First-principles data

1. trigonal tin(IV) oxide(0001) slab [#152], t_film = 10.4 Å: LDA surface energy 0.94 J/m²